Calculated properties

Compound; Case; Theory; Remark; Initial-state oxygen 1s core-electron binding energy minus its mean value in the film without defects [eV]; O 1s binding energy shift without final-state effects, relative to the same atom in the absence of the defect [eV]
amorphous InGaZnO4 of low density (5.24 g/cm³); "O atom (bonded to 1 In, 1 Ga and 1 Zn; 2.82 Å from the defect) at an O vacancy holding one H (charge -1; as H on metal; the missing O was bonded to 2 Ga and 1 Zn; nearest metals Zn at 1.5 Å, Ga at 1.7 Å, Ga at 2.1 Å, In at 3.3 Å and In at 3.8 Å)"; r²SCAN; "not checked against measurements; a learned potential made the glass; metals trap two of the electrons, and in HSE06 such forms are almost never as stable as charge +1; without the cell's charged background, about 0.2 eV higher per unit of positive charge; with the core hole its sign may differ"; 0.07; -0.18